First-principles data

[r2SCAN on r2SCAN+rVV10 geometries] (2×2)-O/Ru(0001) (0.25 ML, hcp hollow), C atom (bonded to N and 2 C; 2.1 Å above the adsorbate-free surface's top heavy atom) of intact adsorbed benzotriazole, at a coverage of 0.99/nm²: net Bader charge of the carbon atom in the ground state = 0.38 e, Bader charge on C in the core-hole state, including the charge of the hole = -0.81 e, number of electrons gained by the adsorbate on core-hole formation from Bader analysis, which overestimates the charge transfer = 0.82
[r2SCAN on r2SCAN+rVV10 geometries] gaseous tetrakis(tert-butoxo)tin (Sn(OtBu)4), C atom (bonded to O and 3 C; one of 4 alike), free molecule: net Bader charge of the carbon atom in the ground state = 0.54 e, Bader charge on C in the core-hole state, including the charge of the hole = -0.56 e
[r2SCAN on r2SCAN+rVV10 geometries] OH-terminated α-cristobalite SiO₂(101) bearing 4.9 single Si–OH groups per square nanometer, C atom (in C2H7Si; bonded to 3 H and Si; one of 2 alike) of the adsorbed product of the step O-SiMe2(NMe2)* → O-SiHMe2* + MeN=CH2 (earlier: SiMe2(NMe2)2 binds at O-H and loses NMe2 as HNMe2), at a coverage of 0.61/nm² (remark: the product may have lower forms): net Bader charge of the carbon atom in the ground state = -0.75 e, Bader charge on C in the core-hole state, including the charge of the hole = -1.36 e, number of electrons gained by the adsorbate on core-hole formation from Bader analysis, which overestimates the charge transfer = 0.07, range of initial-state C 1s core-level shifts among like atoms (max − min) = 0.27 eV
[r2SCAN on r2SCAN+rVV10 geometries] adsorbate-free W(110), C atom (bonded to 3 C) of intact adsorbed Ru(EtCp)2, at a coverage of 0.88/nm² (remark: partly dissociated, with a bond stretched by over 18%): net Bader charge of the carbon atom in the ground state = -0.08 e, Bader charge on C in the core-hole state, including the charge of the hole = -1.20 e, number of electrons gained by the adsorbate on core-hole formation from Bader analysis, which overestimates the charge transfer = 0.93
[r2SCAN on r2SCAN+rVV10 geometries] hydroxylated monoclinic HfO2(-111), with 2.3 terminal OH and 2.3 bridging OH per nm², C atom (bonded to H and 2 C; one of 2 alike) of intact adsorbed thiophene, coverage 0.76 per nm²: net Bader charge of the carbon atom in the ground state = 0.01 e, Bader charge on C in the core-hole state, including the charge of the hole = -1.20 e, number of electrons gained by the adsorbate on core-hole formation from Bader analysis, which overestimates the charge transfer = 0.12, range of initial-state C 1s core-level shifts among like atoms (max − min) = 0.06 eV
[r2SCAN on r2SCAN+rVV10 geometries] p(2×1)-O/Mo(110) (0.5 ML, threefold hollow), C atom (bonded to O and Co, and to 3 Mo of the surface; one of 2 alike) of intact adsorbed CoCp(CO)2, at a coverage of 0.89/nm²: net Bader charge of the carbon atom in the ground state = 0.05 e, Bader charge on C in the core-hole state, including the charge of the hole = -0.56 e, number of electrons gained by the adsorbate on core-hole formation from Bader analysis, which overestimates the charge transfer = 1.06, range of initial-state C 1s core-level shifts among like atoms (max − min) = 0.20 eV
[r2SCAN] ZrN (zirconium nitride) (Fm3̄m, No. 225), C bound to the Zr vacancy, C with 1 N in its coordination shell, host N pushed out of the lattice sites: net Bader charge of carbon = -0.86 e, C Bader volume = 9.3 Å3
[r2SCAN on r2SCAN+rVV10 geometries] clean Si-Co-Si trilayer-terminated CoSi₂(111), C atom (bonded to O and Co, and to Co of the surface) of intact adsorbed CoCp(CO)2, at a coverage of 0.91/nm² (remark: partly dissociated, with a bond stretched by over 18%): net Bader charge of the carbon atom in the ground state = 0.72 e, Bader charge on C in the core-hole state, including the charge of the hole = 0.03 e, number of electrons gained by the adsorbate on core-hole formation from Bader analysis, which overestimates the charge transfer = 1.04